DFT results

When a gain peak (mostly the umbrella of CH3 bonded to Si) in the infrared difference spectrum (after less before, reacting groups only, field normal to the surface, 20 cm-1 line width) of the step SiH3CH3(g) → SiH3* + CH3* (at the two atoms of one dimer (bare Si and bare Si)) on Si(001)-2×1 with adsorbed H on all spectator sites (A$_{cell}$ = 2.4 nm²) is calculated with r2SCAN+rVV10 (remark: not checked against measurements; the product may have lower forms), the IR intensity gained per cell (single-line equivalent at equal height) is 5.5 km/mol. We ran r2SCAN+rVV10 on a gain peak (mostly the umbrella of CH3 bonded to Al) in the infrared difference spectrum (after less before, reacting groups only, field normal to the surface, 20 cm-1 line width) of the step O-H* + AlMe3 → O-AlMe2* + CH4 on InGaZnO$_4$ (amorphous, surface OH: 6.9 nm⁻²) (A$_{cell}$ = 1.2 nm²) (remark: not checked against measurements; one small patch, and a learned potential made the glass; the product may have lower forms) and found that its IR intensity gained per cell (single-line equivalent at equal height) is 12 km/mol.